Simulation summary

| formula | space group | functional | density [g/cm³] | energy above competing phases [meV/atom] | cohesive energy [eV/atom] |
|---|---|---|---|---|---|
| Sr3SnS4 | I-43m | DFT-r2SCAN | 3.85 | 5 | 4.53 |